gaseous CoO(OH)2, name: dihydroxooxocobalt; ωB97X-D3(BJ); Hirshfeld charge on Co 0.52 e; Hirshfeld charge on the terminal O atom bonded to the central Co -0.22 e; net charge of each hydroxo group from Hirshfeld population analysis -0.15 e; integrated spin density on the Co atom (Hirshfeld partitioning) 1.93; Hirshfeld spin density on the terminal O of the central Co atom 0.77; spin population on each coordinated hydroxide from Hirshfeld analysis 0.15
gaseous CoCl(OH), name: chloro(hydroxo)cobalt; ωB97X-D3(BJ); Hirshfeld charge on Co 0.48 e; Hirshfeld charge on Cl -0.26 e; Hirshfeld partial charge of the OH fragment -0.22 e; integrated spin density on the Co atom (Hirshfeld partitioning) 2.67; integrated spin density on the Cl atom (Hirshfeld partitioning) 0.12; sum of Hirshfeld spin populations on O and H of the hydroxo ligand 0.21
gaseous Co(allyl)(CO)2, name: (allyl)dicarbonylcobalt; ωB97X-D3(BJ); Hirshfeld charge on Co -0.01 e; Hirshfeld partial charge on the allyl moiety 0.04 e; net Hirshfeld charge of each carbonyl (CO) ligand -0.01 e
gaseous Co(CO)2(NO)(OH2), name: aquadicarbonyl(nitrosyl)cobalt; ωB97X-D3(BJ); Hirshfeld charge on Co 0.03 e; net Hirshfeld charge of each carbonyl (CO) ligand -0.01 e; Hirshfeld charge on the nitrosyl ligand -0.21 e; Hirshfeld charge on the aqua ligand 0.20 e
gaseous CoF2(NH2)⁻, quartet, anion of: amidodifluorocobalt; ωB97X-D3(BJ) (remark: a structure keeps a stray imaginary mode); Hirshfeld charge on Co 0.27 e; q_Hirshfeld per F atom -0.45 e; amido ligand charge (Hirshfeld) -0.36 e; integrated spin density on the Co atom (Hirshfeld partitioning) 2.68; Hirshfeld spin density on each fluorine atom 0.09; Hirshfeld spin density on the amido ligand 0.13
gaseous Co(iPr-amd)⁺, quartet, cation of: (N,N'-diisopropylacetamidinato)cobalt; ωB97X-D3(BJ); Hirshfeld charge on Co 0.66 e; Hirshfeld charge on the N,N'-diisopropylacetamidinato ligand 0.34 e; integrated spin density on the Co atom (Hirshfeld partitioning) 2.56; Hirshfeld spin population on the N,N'-diisopropylacetamidinato ligand 0.44
gaseous CoBr(CO)3, name: bromotricarbonylcobalt; ωB97X-D3(BJ) (remark: a ground state's spin is unsure); Hirshfeld charge on Co 0.06 e; Hirshfeld charge on Br -0.30 e; net Hirshfeld charge of each carbonyl (CO) ligand 0.08 e; integrated spin density on the Co atom (Hirshfeld partitioning) 1.84; integrated spin density on the Br atom (Hirshfeld partitioning) 0.15; sum of the C and O Hirshfeld spin populations in each carbonyl ligand 0.00
gaseous Co(allyl)⁻, quartet, anion of: (allyl)cobalt; ωB97X-D3(BJ) (remark: a ground state's spin is unsure); Hirshfeld charge on Co -0.38 e; Hirshfeld partial charge on the allyl moiety -0.62 e; integrated spin density on the Co atom (Hirshfeld partitioning) 2.86; Hirshfeld spin population on the allyl ligand 0.14
gaseous Co(SiCl3)(CO)2⁻, doublet, anion of: dicarbonyl(trichlorosilyl)cobalt; ωB97X-D3(BJ); Hirshfeld charge on Co -0.09 e; Hirshfeld charge on the trichlorosilyl ligand -0.59 e; net Hirshfeld charge of each carbonyl (CO) ligand -0.16 e; integrated spin density on the Co atom (Hirshfeld partitioning) 1.20; Hirshfeld spin population on the trichlorosilyl ligand -0.01; sum of the C and O Hirshfeld spin populations in each carbonyl ligand -0.10
gaseous CoH(CO)2⁻, doublet, anion of: dicarbonylhydridocobalt; ωB97X-D3(BJ); Hirshfeld charge on Co -0.18 e; Hirshfeld charge on H -0.25 e; net Hirshfeld charge of each carbonyl (CO) ligand -0.29 e; integrated spin density on the Co atom (Hirshfeld partitioning) 1.27; integrated spin density on the H atom (Hirshfeld partitioning) 0.00; sum of the C and O Hirshfeld spin populations in each carbonyl ligand -0.14
gaseous Co(CO)2(NO)⁻, doublet, anion of: dicarbonyl(nitrosyl)cobalt; ωB97X-D3(BJ); Hirshfeld charge on Co -0.14 e; net Hirshfeld charge of each carbonyl (CO) ligand -0.24 e; Hirshfeld charge on the nitrosyl ligand -0.38 e; integrated spin density on the Co atom (Hirshfeld partitioning) -0.75; sum of the C and O Hirshfeld spin populations in each carbonyl ligand 0.23; Hirshfeld spin population on the nitrosyl ligand 1.29
gaseous Co(OH)2⁻, triplet, anion of: dihydroxocobalt; ωB97X-D3(BJ); Hirshfeld charge on Co -0.15 e; net charge of each hydroxo group from Hirshfeld population analysis -0.43 e; integrated spin density on the Co atom (Hirshfeld partitioning) 1.92; spin population on each coordinated hydroxide from Hirshfeld analysis 0.04
gaseous Co(EtCp)H, name: (ethylcyclopentadienyl)hydridocobalt; ωB97X-D3(BJ); Hirshfeld charge on Co 0.25 e; Hirshfeld charge of the ethylcyclopentadienyl group -0.07 e; Hirshfeld charge on the terminal H atom bonded to the central Co -0.18 e; integrated spin density on the Co atom (Hirshfeld partitioning) 2.71; Hirshfeld spin population on the ethylcyclopentadienyl ligand 0.27; Hirshfeld spin density on the terminal H of the central Co atom 0.02
gaseous CoCp(CO)(NH3), name: ammine(carbonyl)(cyclopentadienyl)cobalt; ωB97X-D3(BJ) (remark: a ground state's spin is unsure); Hirshfeld charge on Co 0.09 e; Cp ligand charge (Hirshfeld) -0.23 e; sum of Hirshfeld atomic charges over the CO ligand -0.08 e; net Hirshfeld charge on coordinated NH₃ 0.22 e; integrated spin density on the Co atom (Hirshfeld partitioning) 1.86; Hirshfeld α − β electron population of the cyclopentadienyl ligand 0.16
gaseous CoCl2(NCMe), name: (acetonitrile)dichlorocobalt; ωB97X-D3(BJ); Hirshfeld charge on Co 0.37 e; q_Hirshfeld per Cl atom -0.33 e; Hirshfeld charge on the acetonitrile ligand 0.27 e; integrated spin density on the Co atom (Hirshfeld partitioning) 2.69; Hirshfeld spin density on each chlorine atom 0.12; Hirshfeld spin population on the acetonitrile ligand 0.05
gaseous CoMe2⁺, triplet, cation of: dimethylcobalt; ωB97X-D3(BJ); Hirshfeld charge on Co 0.66 e; Hirshfeld partial charge on each Me ligand 0.17 e; integrated spin density on the Co atom (Hirshfeld partitioning) 2.03; Hirshfeld spin population on each methyl ligand -0.02
gaseous CoO(OH)⁺, quartet, cation of: hydroxooxocobalt; ωB97X-D3(BJ) (remark: a ground state's spin is unsure); Hirshfeld charge on Co 0.97 e; Hirshfeld charge on the terminal O atom bonded to the central Co -0.06 e; Hirshfeld partial charge of the OH fragment 0.08 e; integrated spin density on the Co atom (Hirshfeld partitioning) 2.94; Hirshfeld spin density on the terminal O of the central Co atom -0.49; sum of Hirshfeld spin populations on O and H of the hydroxo ligand 0.55
gaseous Co(allyl)(CO)⁺, doublet, cation of: (allyl)(carbonyl)cobalt; ωB97X-D3(BJ); Hirshfeld charge on Co 0.43 e; Hirshfeld partial charge on the allyl moiety 0.37 e; sum of Hirshfeld atomic charges over the CO ligand 0.20 e; integrated spin density on the Co atom (Hirshfeld partitioning) 1.40; Hirshfeld spin population on the allyl ligand -0.38; sum of Hirshfeld spin populations on C and O of the carbonyl ligand -0.02
gaseous Co(NMe2)2⁻, triplet, anion of: bis(dimethylamido)cobalt; ωB97X-D3(BJ); Hirshfeld charge on Co -0.01 e; charge per NMe2 ligand (Hirshfeld) -0.50 e; integrated spin density on the Co atom (Hirshfeld partitioning) 1.90; Hirshfeld spin population per dimethylamido ligand 0.05
gaseous Co(EtCp)H⁻, triplet, anion of: (ethylcyclopentadienyl)hydridocobalt; ωB97X-D3(BJ); Hirshfeld charge on Co -0.15 e; Hirshfeld charge of the ethylcyclopentadienyl group -0.59 e; Hirshfeld charge on the terminal H atom bonded to the central Co -0.26 e; integrated spin density on the Co atom (Hirshfeld partitioning) 1.92; Hirshfeld spin population on the ethylcyclopentadienyl ligand 0.06; Hirshfeld spin density on the terminal H of the central Co atom 0.01
gaseous Co(CO)2(NO)(N2)⁻, doublet, in loosely held pieces, anion of: dicarbonyl(dinitrogen)(nitrosyl)cobalt; ωB97X-D3(BJ); Hirshfeld charge on Co -0.13 e; integrated spin density on the Co atom (Hirshfeld partitioning) -0.75
gaseous CoCl(CO)3, name: tricarbonylchlorocobalt; ωB97X-D3(BJ) (remark: a ground state's spin is unsure); Hirshfeld charge on Co 0.08 e; Hirshfeld charge on Cl -0.32 e; net Hirshfeld charge of each carbonyl (CO) ligand 0.08 e; integrated spin density on the Co atom (Hirshfeld partitioning) 1.85; integrated spin density on the Cl atom (Hirshfeld partitioning) 0.14; sum of the C and O Hirshfeld spin populations in each carbonyl ligand 0.00
gaseous CoH(CO)4⁺, doublet, cation of: tetracarbonylhydridocobalt; ωB97X-D3(BJ); Hirshfeld charge on Co 0.14 e; Hirshfeld charge on H 0.02 e; lowest net charge of one carbonyl ligand from Hirshfeld population analysis 0.20 e; most positive Hirshfeld fragment charge of any coordinated CO 0.21 e; integrated spin density on the Co atom (Hirshfeld partitioning) 0.97; integrated spin density on the H atom (Hirshfeld partitioning) -0.04
gaseous Co(O2CH)2⁻, triplet, rearranged, anion of: bis(formato)cobalt; ωB97X-D3(BJ); Hirshfeld charge on Co 0.13 e; integrated spin density on the Co atom (Hirshfeld partitioning) 1.95